Computed values

Formula  Case  Theory  Remark  Result
amorphous SiO₂ with a surface concentration of 1.4 free –OH sites/nm²  etch step (*O)3SiF + HCl(g) → (*O)2SiClF + *OH (HCl breaking the Si-O back bond), site: Si, initial bonds: F 1.58 Å, O 1.62 Å, O 1.64 Å, O 1.66 Å, bond broken: 1.66 Å, cell area: 1.45 nm²  HSE06-D3(BJ)//r2SCAN+rVV10 with a ωB97M-V cluster correction  r2SCAN+rVV10 missed its lab check on barriers; one patch of a glass that a learned potential made; one site of one small amorphous model; the surface is metastable, as it has a lower form  activation energy from the adsorbed state 0.94 eV; ΔE‡ measured from the separated reactants 0.63 eV; reverse barrier height 1.79 eV
otherwise clean 2×1-reconstructed Si(001) with one P atom at the closest like top site that shares no bond with the site  reaction SiH3* → SiH2* + H* (decomposition of an adsorbed fragment; the group's H moves to a surface Si atom that is three or more bonds from its site, and its Si atom bonds to a surface Si atom that is two bonds from its site) at the two atoms of one dimer (Si-SiH3 and Si-H), 2.36 nm² supercell  HSE06-D3(BJ)//r2SCAN+rVV10  r2SCAN+rVV10 missed its lab check on barriers; a bare dimer is flat rather than buckled in some state  activation barrier 1.07 eV; activation energy of the reverse reaction 1.62 eV
Si(111), with one H on each top Si atom  etch step (*Si)SiBr3 + Br2(g) → *SiBr + SiBr4(g) (Br2 breaking the last Si-Si back bond), 1.15 nm² cell  RPBE//r2SCAN+rVV10  r2SCAN+rVV10 missed its lab check on barriers; a lower path may exist  activation energy from the adsorbed state 1.25 eV; energy of the TS referenced to the separated reactants 1.55 eV; transition-state energy relative to the adsorbed products 4.02 eV; largest cumulative energy rise from any state to a later one on the reaction and desorption pathway 1.55 eV
Ru(0001), with a full layer of H in fcc hollows  reaction MoO2Cl2 → MoO2Cl* + Cl*, 1.01 nm² cell  r2SCAN+rVV10  this method missed its lab check on barriers; a lower path may exist  activation barrier from the adsorbed state 0.95 eV; transition-state energy referenced to the reactants at infinite separation 0.47 eV
am-Al₂O₃ with 7.2 F per nm² of surface  ligand transfer F* + Hacac → acac* + HF, which hands acac to a top Al atom (originally bonded to 2 O and 2 F), 1.11 nm² supercell  rev-vdW-DF2//r2SCAN+rVV10  r2SCAN+rVV10 missed its lab check on barriers; a higher saddle may lie on the way; one patch of a glass that a learned potential made; the barrier may be largely the molecule's release from another site; the surface is metastable, as it has a lower form  activation energy from the adsorbed state 1.29 eV; energy of the TS referenced to the separated reactants -0.30 eV; transition-state energy relative to the adsorbed products 0.05 eV
otherwise H-passivated Si(110) surface  reaction I* + H* → HI(g) (recombinative desorption) at two top atoms that surface each other across a trough (Si-I and Ge-H), 1.25 nm² supercell  HSE06-D3(BJ)//r2SCAN+rVV10  r2SCAN+rVV10 missed its lab check on barriers; no saddle was found  activation barrier 3.06 eV
bare Si(001)-2×1 surface with one C atom occupying the closest equivalent top-layer position that has no bond to the site  reaction PH3(g) → PH2* + H* (dissociative adsorption) at the two atoms of one dimer (bare Si and bare Si), 2.36 nm² supercell  r2SCAN+rVV10  this method missed its lab check on barriers  activation energy from the adsorbed state 0.68 eV; apparent barrier referenced to separated reactants -0.58 eV; activation energy of the reverse reaction 1.83 eV
β-Si3N4(0001) with 6.0 NH2 and 6.0 NH per nm²  etch step (*N)2SiF2 + H(g) → (*N)SiF2• + *NH (H• breaking the Si-N back bond, from the N side; once the site has reacted with 1 HF; the site also has a dative bond to *NH2), 1.50 nm² cell  r2SCAN+rVV10  this method missed its lab check on barriers; semilocal DFT tends to lower or remove radicals' barriers  activation energy from the adsorbed state 0.49 eV; energy of the TS referenced to the separated reactants 0.41 eV; maximum energy climb along the reaction path, from any state to a later one 0.49 eV
hydroxylated m-HfO₂(1̄11) (2.3 terminal OH nm⁻², 2.3 bridging OH nm⁻²)  reaction OH* + MeSO3H → O3SMe* + H2O (surface group's replacement), 1.31 nm² supercell  r2SCAN+rVV10  not checked against measurements; no saddle was found; the barrier from the intact adsorbed state is unknown  ΔE‡ (from the start of the path) 0.00 eV; max(Ej − Ei) over all states i and later states j of the reaction path, including the desorbed state 1.33 eV
hydroxylated bixbyite In₂O₃(111) with 3.4 bridging OH/nm²  reaction O-H* + Ti(OiPr)4 → O-Ti(OiPr)3* + iPrOH (first ligand exchange), 1.78 nm² supercell  ωB97M-V//r2SCAN+rVV10  r2SCAN+rVV10 missed its lab check on barriers  activation energy from the adsorbed state 0.46 eV; apparent barrier referenced to separated reactants -1.99 eV; energy barrier of the reverse surface reaction, from adsorbed products 1.00 eV; max(Ej − Ei) over all states i and later states j of the reaction path, including the desorbed state 1.49 eV
Cu (111), bare  reaction SiMe3Cl → C3H8ClSi* + H* (by C-H scission; SiMe3Cl = chlorotrimethylsilane), surface cell area 0.88 nm²  RPBE//r2SCAN+rVV10  r2SCAN+rVV10 missed its lab check on barriers  activation barrier from the adsorbed state 1.82 eV; transition-state energy referenced to the reactants at infinite separation 2.22 eV
chlorine-terminated Ge(110) surface  reaction H2(g) + Cl* → H* + HCl(g) (exchange with a surface group; the two bonds swap partners) at a surface Ge atom, 1.36 nm² supercell  rev-vdW-DF2//r2SCAN+rVV10  not checked against measurements; a higher saddle may lie on the way; includes the strain of a crowded layer  activation energy from the adsorbed state 1.62 eV; apparent barrier referenced to separated reactants 1.47 eV; energy barrier of the reverse surface reaction, from adsorbed products 1.53 eV